First-principles data

amorphous InGaZnO4, In atom (neighbours O at 2.09, 2.12, 2.14 and 2.20 Å; nearest metal Zn at 3.14 Å; 1.98 Å from the defect) at an O vacancy holding one H (charge 0; as H on metal; the missing O was bonded to 2 In and 1 Zn; nearest metals In at 2.0 Å, In at 2.0 Å, Zn at 2.2 Å, Ga at 2.9 Å and Ga at 3.0 Å) by LAK on r²SCAN geometries (remark: a learned potential made the glass; it may ionize in a larger cell; this form is never the stable one in HSE06) -> atomic s spin population ρs in the PAW sphere 0.046 electrons, atomic p spin population (PAW sphere) 0.035 electrons, d contribution to the atomic spin moment inside the PAW sphere 0.011 electrons